First-principles data

We ran r2SCAN+rVV10 on the reaction Zn-O + H2 → Zn-H + H-O of one molecule with one Zn-O bond in glassy Zn$_{2}$SiO$_{4}$ (at one 2.01 Å bond picked for a low product, with the attacked Zn bonded to 5 O, and the leaving O to 1 Si and 2 Zn at angles of 95° and 140° to the bond, before the molecule comes) (remark: a learned potential made the glass) and found that its Bader charge of the attacked Zn is 1.39 e and its Bader charge of the leaving O is -1.48 e.

When the reaction Zn-O + NH3 → Zn-NH2 + H-O of one molecule with one Zn-O bond in glassy InGaZnO$_{4}$ (at one 1.97 Å bond picked for a low transition state, with the attacked Zn bonded to 5 O, and the leaving O to 2 Zn, 1 Ga and 1 In at angles of 91°, 104° and 148° to the bond, at the transition state) is calculated with r2SCAN+rVV10 (remark: a learned potential made the glass; other bonds change too; the attacked bond doesn't fully break; a higher saddle may lie on the way), the Bader charge of the attacked Zn is 1.30 e, the Bader charge of the leaving O is -1.29 e, the Bader charge of the molecule's N is -1.35 e and the Bader charge of the transferred H is 0.59 e.